DFT results

crystal; space group; functional; result
In5PtPdSr; Imm2; r2SCAN; "mean Bader charge (Sr) 1.44 e; mean Bader charge (Pd) -1.01 e; mean Bader charge (Pt) -1.43 e; mean Bader charge (In) 0.20 e"
Sn2FeO2Cl2; C2/m; r2SCAN+U+rVV10; "mean Bader charge (Fe) 1.39 e; mean Bader charge (Sn) 1.39 e; mean Bader charge (O) -1.34 e; mean Bader charge (Cl) -0.74 e"
PmKCs2Cl6; P2_1/c; r2SCAN+rVV10; "mean Bader charge (Cs) 0.88 e; mean Bader charge (K) 0.85 e; mean Bader charge (Pm) 2.14 e; mean Bader charge (Cl) -0.79 e"
β-Cs2I4O11; -; r2SCAN; "mean Bader charge (Cs) 0.92 e; mean Bader charge (I) 2.68 e; mean Bader charge (O) -1.14 e"